Compound; System; Functional; Remark; Result
Ru(0001) (clean surface); "reaction [C6H5O3P]H* + Ru(EtCp)2 → [C6H5O3P]Ru(EtCp)* + EtCpH (Ru(EtCp)2 = bis(ethylcyclopentadienyl)ruthenium) at a full inhibitor layer of phenylphosphonic acid (bound by PhPO3H2 → PC6H6O3* + ½ H2; 1.9 per nm²), 1.57 nm² supercell"; optB88-vdW//r²SCAN+rVV10; "not checked against measurements; from a constrained structure, not a true saddle"; "transition-state energy relative to the separated reactants -0.09 eV; activation energy Ea referenced to the adsorbed state 1.16 eV"
Cu(111) (clean surface); bis(N,N'-diisopropylacetamidinato)manganese adsorbed, 1.48 nm² supercell; r²SCAN+rVV10; "crowded by its periodic images; the adsorbed molecule has a nearly broken bond"; "change in the surface-normal dipole moment per cell on adsorption, positive if its positive end is on the vacuum side 1.20 e Å; adsorption-induced work function change -1.46 eV; ΔZPE for adsorption 0.03 eV; entropy change upon adsorption within the harmonic approximation, T = 250 °C, p = 1 bar -280 J/(mol K)"
β-Si3N4(0001) with 6.0 Cl and 6.0 NH per nm²; tetrakis(ethylmethylamido)hafnium adsorbed, 1.50 nm² cell; transition-state theory on r²SCAN+rVV10; not checked against measurements; log10 k_des (k_des in s⁻¹) for desorption of the intact molecule at 150 °C 12.0
OH-terminated amorphous Al2O3 (7.2 OH nm⁻²); "reaction MoF6 → MoF5* + F* at a full inhibitor layer of (dimethylamino)trimethylsilane (bound by SiMe3(NMe2) + H* → SiC3H9* + C2H7N; 2.7 per nm²), 1.11 nm² supercell"; HSE06-D3(BJ)//r²SCAN+rVV10; "not checked against measurements; one patch of a glass that a learned potential made; the slab has a lower form"; ΔETS = ETS(with inhibitor) − ETS(without inhibitor), best site on each surface 2.81 eV